{"compound": "Ge11Si5", "space_group": "P3m1, No. 156", "method": "DFT-r2SCAN", "V/N [A^3/atom]": 21.9}